According to DFT-r2SCAN, the nearest metal to an H on metal at interstitial H (charge -1) in InGaZnO4 (amorphous, quench rate = 270 K/ps) (remark: such values missed their lab check, which had only other elements; a learned potential made the glass; some sites include a lasting rearrangement of the glass; most sites probably have a lower form) has a mean magnitude of the ¹¹⁵In quadrupolar coupling constant C_Q over 6 sites where that atom is In of 318 MHz, a smallest absolute ¹¹⁵In quadrupole coupling constant C_Q among 6 sites where the atom is In of 161 MHz, a ¹¹⁵In quadrupole coupling e²qQ/h (C_Q), largest magnitude among 6 sites occupied by In of 482 MHz and a SD (1σ) of abs(C_Q) for ¹¹⁵In over 6 In sites of 110 MHz.